Pb10S8TeSe in P-1 by DFT-PBE (remark: doubtful) -> electron effective mass 0.15 mₑ